{"compound": "NaPb2GaI6", "space_group": "R3", "method": "r2SCAN+rVV10", "average net Bader charge per Na atom [e]": 0.86, "average net Bader charge per Pb atom [e]": 1.03, "average net Bader charge per Ga atom [e]": 0.57, "average net Bader charge per I atom [e]": -0.58}
{"compound": "Ag7IrF12", "space_group": "P-1", "method": "r2SCAN meta-GGA", "d(log moment)/d(log volume)": -0.20, "incompressibility K [GPa]": 44.3}
{"compound": "Ba2NiTeO6", "space_group": "Fm-3m", "method": "r2SCAN+U", "conduction-band effective mass [mₑ]": 0.31}
{"compound": "Li4BiRhO6", "space_group": "C2", "method": "r2SCAN meta-GGA", "conduction-band effective mass [mₑ]": 1.10}
{"compound": "EuCu2Ga3", "space_group": "P6/mmm", "method": "r2SCAN meta-GGA", "electric field gradient V_zz at Eu [×10²¹ V/m²]": 7.59, "η of the EFG at Eu": 0.00, "absolute value of the nuclear quadrupole coupling constant of europium [MHz]": 166, "max. NQR freq. (Eu) [MHz]": 49.7, "electric field gradient V_zz at Cu [×10²¹ V/m²]": -0.57, "η of the EFG at Cu": 0.00}
{"compound": "Ba2PdAu", "space_group": "Fm-3m", "method": "r2SCAN meta-GGA", "volume [Å³/atom]": 30.2}
{"compound": "K4CdAs2", "space_group": "R-3m", "method": "r2SCAN+rVV10", "first-order pressure coefficient of the electronic gap [meV/GPa]": 104, "calculated ∂E_g/∂(ln V) [eV]": -1.77, "calculated a_V (lowest direct gap) [eV]": -2.03, "incompressibility K [GPa]": 17.0}
{"compound": "ZnIrF6", "space_group": "R-3", "method": "r2SCAN meta-GGA", "electron mass m* in the basal (ab) plane [mₑ]": 37, "electron effective mass along c [mₑ]": 10}
{"compound": "La4Ni2In3", "space_group": "P2/m", "method": "r2SCAN meta-GGA", "density of states at the Fermi energy [per eV per atom]": 0.75}
{"compound": "BaAgAuGeSe4", "space_group": "C2", "method": "r2SCAN+rVV10", "elastic shear modulus [GPa]": 12.7, "Young's modulus E [GPa]": 34.0, "Poisson's ratio (μ)": 0.34, "mass density [g/cm3]": 6.39, "incompressibility K [GPa]": 33.5, "universal anisotropy factor A_U": 1.6}
{"compound": "K3Na2I3Br2", "space_group": "I4/mmm", "method": "r2SCAN+rVV10", "energy above the convex hull [meV atom⁻¹]": 81, "cohesive energy [eV/atom]": 2.89, "mass density [g/cm3]": 2.95, "formation energy with SOC [eV/atom]": -1.645}
{"compound": "Rh3Si", "space_group": "Pnma", "method": "r2SCAN meta-GGA", "mean atoms-in-molecules (AIM) basin volume for Rh [Å^3]": 14.7, "mean atoms-in-molecules (AIM) basin volume for Si [Å^3]": 9.2}
{"compound": "CsCl-type iron monosilicide", "method": "r2SCAN meta-GGA", "imaginary part of the interband dielectric function at 3 eV": 18, "imaginary part of the interband dielectric function at 5 eV": 7.6}
{"compound": "ordered Mg0.2Zn0.8S", "space_group": "P3m1", "method": "r2SCAN meta-GGA", "mean atoms-in-molecules (AIM) basin volume for Mg [Å^3]": 6.1, "mean atoms-in-molecules (AIM) basin volume for Zn [Å^3]": 13.2, "mean atoms-in-molecules (AIM) basin volume for S [Å^3]": 28.6}
{"compound": "CaZn4Ga3", "space_group": "P4/mmm", "method": "r2SCAN meta-GGA", "intensity reflection coefficient at 450 nm [%]": 57, "intensity reflection coefficient at 550 nm [%]": 47, "intensity reflection coefficient at 633 nm [%]": 49, "intensity reflection coefficient at 650 nm [%]": 51}
{"compound": "Ca4Pd5As5", "space_group": "Cmcm", "method": "r2SCAN meta-GGA", "orbital-resolved DOS at E_F for Ca 3d (eV⁻¹ per Ca atom)": 0.21, "orbital-resolved DOS at E_F for Pd 4d (eV⁻¹ per Pd atom)": 0.30, "orbital-resolved DOS at E_F for As 4s (eV⁻¹ per As atom)": 0.017, "orbital-resolved DOS at E_F for As 4p (eV⁻¹ per As atom)": 0.45}